amorphous SiO2 bearing 4.1 OH groups per square nanometer, C atom (in a molecule with no bond to the surface; bonded to 3 H and C) of intact adsorbed EtI, coverage 0.69 per nm²; PBEsol ΔSCF on r2SCAN+rVV10 geometries (remark: its lab check passed, but had no case like this; one small patch, and a learned potential made the glass; the surface is metastable, as it has a lower form); C 1s BE (vs. E_vac of the adsorbate-free surface, one-point calibration to experiment) 290.17 eV